DFT results

According to r2SCAN+rVV10, the (103) face of samarium(III) telluride (#71) has a surface energy σ of 0.5 J/m2.
At the r²SCAN level, Ta3AlB8 (#191) shows an average volume per atom of 9 Å³/atom.